Simulation summary

At the PBEsol on HSE06 geometries level, Cd on Ga's site next to In on Ga's site in wurtzite GaN (space group P63mc) (charge +1, spin 1, about C1 symmetry, nucleus: Ga with 4 N at 1.93 to 1.94 Å, 3.89 Å from the atom with the most spin) (remark: the sign means little, as η is near 1) shows a ⁶⁹Ga quadrupole coupling constant of 4.80 MHz.